Computed values

With DFT-PBEsol, we obtain for a neutral S vacancy in a sheet of Pt2STe3 (36-atom cell) a calculated gap between filled and empty levels of 0.101 eV.